{"formula": "BiSn2Ga2", "sg": "#127", "case": "(100) face, t_film = 4.3 Å", "xc": "DFT-r2SCAN", "mean NN distance [Å]": 2.956, "film thickness measured between the outermost atomic centers [Å]": 3.178, "minimum interatomic distance [Å]": 2.942}
{"formula": "ZrMgSb", "case": "(001) thin film, thickness ≈ 7 Å, indices referred to the ordered cell, Lu substituted for the outermost Mg", "xc": "DFT-PBEsol", "mean NN distance [Å]": 3.060, "separation of the outermost nuclei along the surface normal [Å]": 4.997, "distance from a substituted site to the nearest host atom in the film [Å]": 3.064}